## KPbIrH6 in P3m1, Sn substituting for Ir, 12.5% Sn
optB86b-vdW results
remark: doubtful
net μ_spin per cell: 0.494 μB
maximum local spin moment: 0.115 μB

## Cs2AuBi in Cmcm, orthorhombic, tellurium substituting for bismuth (TeBi), 1 in 8
HLE16 results
remark: doubtful
net μ_spin per cell: 0.998 μB

## MgBi2O6 in P42/mnm, Cr substituting for Bi, 1 in 8
PBEsol+U results
net μ_spin per cell: 0.957 μB
maximum local spin moment: 1.246 μB

## SiO2 (silicon dioxide) in I41/amd, tetragonal, nitrogen substituting for oxygen (NO) (site 1 of 3), 6.25% N
DFT (LDA) results
net μ_spin per cell: 1 μB
maximum local spin moment: 0.522 μB

## Na3Ca3AlSb4 in P63mc, hexagonal, neutral hydrogen interstitial (H_i), 44-atom cell
DD-RSH-CAM results
remark: doubtful
net μ_spin per cell: 1 μB

## Ba2BiTaO6 in R-3, Cr substituting for Bi, 1 in 4
DFT-r2SCAN results
net μ_spin per cell: 3 μB
maximum local spin moment: 2.672 μB

## geikielite (magnesium metatitanate) in R-3, rhombohedral, rhodium substituting for titanium (RhTi), 1 in 8
r2SCAN+rVV10 results
net μ_spin per cell: 1 μB
maximum local spin moment: 0.537 μB

## Ga2AlB5N8 in Pm, monoclinic, neutral vacancy on the nitrogen sublattice (VN) (site 5 of 8), 32-atom cell
DFT-PBEsol results
remark: doubtful
net μ_spin per cell: 0.123 μB
maximum local spin moment: 0.019 μB

## cubic perovskite potassium trifluoronickelate, thallium substituting for potassium (TlK), 1 in 6
DFT (LDA) results
net μ_spin per cell: 0.000 μB
maximum local spin moment: 1.427 μB

## Fe3CoPtNi3 in Fmmm, Cu substituting for Ni (site 1 of 3), 16.7% Cu
optB88-vdW results
remark: doubtful
net μ_spin per cell: 23.09 μB

## MgCd5Te6 in P-4m2, tetragonal, neutral vacancy on the cadmium sublattice (VCd) (site 2 of 3), 24-atom cell
r2SCAN+D3(BJ) results
remark: doubtful
net μ_spin per cell: 0.145 μB
maximum local spin moment: 0.071 μB

## K3Na2I5 in Immm, orthorhombic, tellurium substituting for iodine (TeI) (next to 4 K and 2 Na), 1 in 15
r2SCAN+D3(BJ)-ATM results
net μ_spin per cell: 1 μB
maximum local spin moment: 0.629 μB

## Ag2CoAlF7 weberite, oxygen substituting for fluorine (OF) (next to 2 Co), 1 in 28
r2SCAN+rVV10 results
net μ_spin per cell: 13 μB
maximum local spin moment: 2.831 μB

## InAl2PAs2 in P3m1, trigonal, tin substituting for aluminum (SnAl) (site 4 of 4), 1 in 16
optB88-vdW results
remark: doubtful: the moment doesn't fit the electron count, so bands are partly filled on this k-mesh
net μ_spin per cell: 0.556 μB
maximum local spin moment: 0.086 μB

## MnPt5P in P4/mmm, tetragonal, silver substituting for platinum (AgPt) (11-fold site), 1 in 20
DFT-r2SCAN results
remark: doubtful
net μ_spin per cell: 18.96 μB

## In2GaAl3P6 in Pm, monoclinic, neutral vacancy on the aluminum sublattice (VAl) (site 1 of 3), 24-atom cell
DFT-r2SCAN results
remark: doubtful: the moment doesn't fit the electron count, so bands are partly filled on this k-mesh
net μ_spin per cell: 1.158 μB
maximum local spin moment: 0.413 μB

## GaAl2P3 in P63mc, hexagonal, neutral vacancy on the gallium sublattice (VGa), 36-atom cell
DFT-r2SCAN results
remark: doubtful: the moment doesn't fit the electron count, so bands are partly filled on this k-mesh
net μ_spin per cell: 1.971 μB
maximum local spin moment: 0.316 μB

## chalcopyrite zinc tin diphosphide, tungsten substituting for tin (WSn), 1 in 8
DFT-r2SCAN results
net μ_spin per cell: 2 μB
maximum local spin moment: 1.045 μB

## Eu3GaO6 in Cmc21, orthorhombic, neutral vacancy on the oxygen sublattice (VO) (site 4 of 4), 40-atom cell
DFT-PBEsol results
net μ_spin per cell: 74 μB
maximum local spin moment: 6.188 μB

## Sr2MnAsO6 in I4/m, N substituting for O (site 1 of 2), 1 in 24
DFT-r2SCAN results
net μ_spin per cell: 15 μB
maximum local spin moment: 3.381 μB

## Ga4PAs3 in P3m1, trigonal, neutral vacancy on the arsenic sublattice (VAs) (site 1 of 6), 48-atom cell
r2SCAN+D3(BJ)-ATM results
remark: doubtful: the moment doesn't fit the electron count, so bands are partly filled on this k-mesh
net μ_spin per cell: 0.875 μB
maximum local spin moment: 0.107 μB

## LuVNO in P4/mmm, tetragonal, neutral vacancy on the oxygen sublattice (v_O), 32-atom cell
DFT-r2SCAN results
net μ_spin per cell: 0.000 μB
maximum local spin moment: 2.401 μB

## La3SbO3 in C2/m, Ge substituting for Sb, 25% Ge
PBEsol+D3(BJ) results
remark: doubtful
net μ_spin per cell: 0.000 μB
maximum local spin moment: 0.000 μB

## SrCrF4 in I4/mcm, O substituting for F, 1 in 16
TASK results
net μ_spin per cell: 15 μB
maximum local spin moment: 3.863 μB